Computed values

With PBE+U, we obtain for Zn2InMn3O8 [R-3m] a magnetic moment of 0.86 Bohr magnetons per atom.
With HSEsol, we obtain for TiV3O6 [R3, rhombohedral] (+0.5% (0001) biaxial strain) a magnetic moment of 0.10 Bohr magnetons per atom.
Calculations on MnFe3B4 [Pm, monoclinic] (-1% (001) biaxial strain) with r²SCAN yield a magnetic moment of 0.93 Bohr magnetons per atom.
Calculations on Cu3Au-type PtNi3 (at the lattice parameters of PtCu3) with PW91 yield a magnetic moment of 0.60 Bohr magnetons per atom. Experiment gives unstrained PtNi3 (Cu3Au type (L1_2), ordered, Pm-3m) a saturation moment per atom of 0.38 μB (annealed, ordered; extrapolated to 0 K).
Calculations on NiAg [P-6m2, hexagonal] with LDA (remark: doubtful) yield a magnetic moment of 0.09 Bohr magnetons per atom.
With PBE+D3(BJ), we obtain for WMo2ReSe8 [P-6m2, hexagonal] a magnetic moment of 0.00 Bohr magnetons per atom.
With r²SCAN, we obtain for FeLa2BiO6 [R-3] a magnetic moment of 0.50 Bohr magnetons per atom.
Calculations on SrPbRu2O6 [Fm-3m, cubic] with PBEsol+U (remark: doubtful) yield a magnetic moment of 0.35 Bohr magnetons per atom.